Calculated properties

crystal; space group; functional; remark; result
Mn5Os; No. 65; PBEsol+SOC; doubtful: the run may have ended in a false, metastable or unconverged electronic or spin state; magnetic moment per atom 0.00 μB per atom
CsNaPdH2; No. 160; DFT-PBEsol; -; average electron effective mass 0.79 m₀